{"formula": "triclinic La12SnGe4S28", "sg": "P1", "xc": "DFT-r2SCAN", "La 5d orbital occupancy per atom": 1.7, "La 4f orbital occupancy per atom": 0.2, "band center ε_4f − E_VBM of occupied La states [eV]": -1.31, "Sn 5s orbital occupancy per atom": 1.1, "band center ε_5s − E_VBM of occupied Sn states [eV]": -8.02, "Sn 5p orbital occupancy per atom": 2.0}
{"formula": "tetragonal ScTaVO6", "sg": "P4_2nm", "xc": "r²SCAN+U", "average Bader volume of Sc [Å³]": 8.3, "average Bader volume of Ta [Å³]": 9.0, "average Bader volume of V [Å³]": 6.9, "average Bader volume of O [Å³]": 12.7}